We ran DFT-r2SCAN on CaCo$_{2}$Ni$_{3}$P$_{3}$ (Cmcm, no. 63) and found that its calculated density is 6.17 g/cm^3, its energy relative to competing phases is -12 meV per atom, its cohesive energy (E$_{coh}$) is 4.69 eV atom⁻¹ and its D(E$_{F}$) is 0.36 per eV per atom. When LiMg$_{2}$InTe$_{4}$ (I$\bar{4}$2m, no. 121) is calculated with r2SCAN+rVV10, the calculated density is 4.27 g/cm^3 and the cohesive energy (E$_{coh}$) is 3.12 eV atom⁻¹. We ran DFT-PBE on Ti$_{2}$Sb (Cmce, no. 64) and found that its calculated density is 6.32 g/cm^3, its energy relative to competing phases is -21 meV per atom, its cohesive energy (E$_{coh}$) is 4.90 eV atom⁻¹ and its D(E$_{F}$) is 0.82 per eV per atom. When Mn$_{15}$AlO$_{24}$ (R$\bar{3}$, no. 148) is calculated with r2SCAN+U, the calculated density is 4.90 g/cm^3 and the energy relative to competing phases is 0 meV per atom. When Ag(BF$_{4}$)F (I$\bar{4}$, no. 82) is calculated with DFT-r2SCAN, the calculated density is 4.10 g/cm^3, the energy relative to competing phases is -40 meV per atom and the cohesive energy (E$_{coh}$) is 4.24 eV atom⁻¹. When YBeZrN3 (Cmcm) is calculated with DFT-r2SCAN, the calculated density is 5.48 g/cm^3, the energy relative to competing phases is 63 meV per atom and the cohesive energy (E$_{coh}$) is 6.31 eV atom⁻¹. We ran r2SCAN+U on NiMo$_{2}$O$_{6}$ (C2/m, no. 12) and found that its calculated density is 5.32 g/cm^3 and its energy relative to competing phases is 136 meV per atom. We ran DFT-PBE on RbTl$_{2}$LuF$_{6}$ (P2$_{1}$/c, no. 14) and found that its calculated density is 6.06 g/cm^3, its energy relative to competing phases is -9 meV per atom and its cohesive energy (E$_{coh}$) is 4.47 eV atom⁻¹. When Rh6Cd2B (Fm-3m) is calculated with DFT-r2SCAN, the calculated density is 11.10 g/cm^3, the cohesive energy (E$_{coh}$) is 4.73 eV atom⁻¹ and the D(E$_{F}$) is 0.76 per eV per atom. We ran r2SCAN+rVV10 on zinc antimonate (P$\bar{3}$1m, no. 162) and found that its calculated density is 6.50 g/cm^3, its energy relative to competing phases is 82 meV per atom and its cohesive energy (E$_{coh}$) is 4.30 eV atom⁻¹. Experimentally, ZnSb2O6 (ordonezite, P42/mnm) has a density of 6.64 g/cm³. We ran r2SCAN+rVV10 on BiGaO$_{3}$ (Cm, no. 8) and found that its calculated density is 8.49 g/cm^3 and its cohesive energy (E$_{coh}$) is 4.57 eV atom⁻¹. We ran DFT-r2SCAN on BaMg$_{2}$P$_{2}$ (I4/mmm, no. 139) and found that its calculated density is 3.41 g/cm^3, its energy relative to competing phases is 31 meV per atom and its cohesive energy (E$_{coh}$) is 3.55 eV atom⁻¹. When CaMnSi (I4/mmm, no. 139) is calculated with DFT-r2SCAN, the calculated density is 3.34 g/cm^3, the energy relative to competing phases is 101 meV per atom, the cohesive energy (E$_{coh}$) is 3.75 eV atom⁻¹ and the D(E$_{F}$) is 0.54 per eV per atom. When boric oxide (Cc, no. 9) is calculated with DFT-r2SCAN, the calculated density is 1.99 g/cm^3, the energy relative to competing phases is 24 meV per atom and the cohesive energy (E$_{coh}$) is 6.70 eV atom⁻¹. In the lab, B2O3 (amorphous) shows a density of 1.84 g/cm³ (glass, relative density). In the lab, B2O3 (phase not stated) shows a cohesive energy of 6.467 eV per atom (heats of formation). We ran vdW-DF3-opt2 on NaCdCl$_{3}$ (R$\bar{3}$m, no. 166) and found that its calculated density is 3.02 g/cm^3 and its energy relative to competing phases is 79 meV per atom. When CuBa2SbO6 (P4/mmm) is calculated with DFT-r2SCAN, the calculated density is 6.98 g/cm^3, the cohesive energy (E$_{coh}$) is 4.75 eV atom⁻¹ and the D(E$_{F}$) is 0.303 per eV per atom. When Bi2InTe3Cl3 (Cm) is calculated with r2SCAN+rVV10, the calculated density is 5.62 g/cm^3, the energy relative to competing phases is 56 meV per atom and the cohesive energy (E$_{coh}$) is 2.87 eV atom⁻¹. We ran r2SCAN+rVV10 on Na$_{2}$Be$_{4}$SiP$_{2}$ (I4/mmm, no. 139) and found that its calculated density is 2.19 g/cm^3, its energy relative to competing phases is 101 meV per atom and its cohesive energy (E$_{coh}$) is 3.59 eV atom⁻¹. When ilmenite-type nickel titanium oxide is calculated with DFT-r2SCAN, the calculated density is 5.13 g/cm^3, the energy relative to competing phases is -7 meV per atom and the cohesive energy (E$_{coh}$) is 6.05 eV atom⁻¹. Experiment gives it a density of 5 g/cm³ (hexagonal, 298 K). We ran DFT-PBE on Ba2Ca4Br9Cl3 (Pm) and found that its calculated density is 3.20 g/cm^3, its energy relative to competing phases is 23 meV per atom and its cohesive energy (E$_{coh}$) is 3.77 eV atom⁻¹. We ran DFT-r2SCAN on RbZnBi (P63/mmc) and found that its calculated density is 5.51 g/cm^3, its energy relative to competing phases is -49 meV per atom, its cohesive energy (E$_{coh}$) is 1.88 eV atom⁻¹ and its D(E$_{F}$) is 0.017 per eV per atom. We ran r2SCAN+rVV10 on cadmium metaarsenate (C2/m, no. 12) and found that its calculated density is 4.99 g/cm^3 and its cohesive energy (E$_{coh}$) is 4.00 eV atom⁻¹. We ran DFT-PBE on Sr$_{3}$Fe$_{2}$O$_{4}$Cl$_{2}$ (I4/mmm, no. 139) and found that its calculated density is 4.67 g/cm^3, its energy relative to competing phases is 90 meV per atom, its cohesive energy (E$_{coh}$) is 4.81 eV atom⁻¹ and its D(E$_{F}$) is 0.27 per eV per atom. When AgMnF3 (silver manganese fluoride) (R-3) is calculated with r2SCAN+U, the calculated density is 4.97 g/cm^3. We ran r2SCAN+rVV10 on Hg$_{3}$AsS$_{4}$Cl (P6$_{3}$mc, no. 186) and found that its calculated density is 6.43 g/cm^3, its energy relative to competing phases is 7 meV per atom and its cohesive energy (E$_{coh}$) is 2.44 eV atom⁻¹. When Sr$_{2}$HfTiO$_{6}$ (P2$_{1}$/c, no. 14) is calculated with DFT-r2SCAN, the calculated density is 6.47 g/cm^3 and the energy relative to competing phases is 13 meV per atom. When HfSn (P213) is calculated with DFT-r2SCAN, the calculated density is 10.99 g/cm^3, the energy relative to competing phases is 98 meV per atom, the cohesive energy (E$_{coh}$) is 5.11 eV atom⁻¹ and the D(E$_{F}$) is 0.86 per eV per atom. We ran DFT-r2SCAN on Mn$_{3}$Co$_{3}$Ga$_{2}$C (P4$_{2}$/mmc, no. 131) and found that its calculated density is 7.81 g/cm^3, its cohesive energy (E$_{coh}$) is 4.28 eV atom⁻¹ and its D(E$_{F}$) is 0.34 per eV per atom. When Cs3AcF6 (R3) is calculated with DFT-r2SCAN, the calculated density is 4.56 g/cm^3, the energy relative to competing phases is 56 meV per atom and the cohesive energy (E$_{coh}$) is 4.59 eV atom⁻¹. When Pa$_{2}$OsSe (R$\bar{3}$m, no. 166) is calculated with DFT-r2SCAN, the calculated density is 12.64 g/cm^3, the energy relative to competing phases is 24 meV per atom, the cohesive energy (E$_{coh}$) is 6.75 eV atom⁻¹ and the D(E$_{F}$) is 1.12 per eV per atom. When chromium oxide bromide (Pmmn, no. 59) is calculated with DFT-PBE, the calculated density is 4.10 g/cm^3, the energy relative to competing phases is 58 meV per atom and the cohesive energy (E$_{coh}$) is 4.27 eV atom⁻¹. When LaPdAuInSb (P4/nmm) is calculated with DFT-r2SCAN, the calculated density is 9.63 g/cm^3, the cohesive energy (E$_{coh}$) is 4.16 eV atom⁻¹ and the D(E$_{F}$) is 0.355 per eV per atom.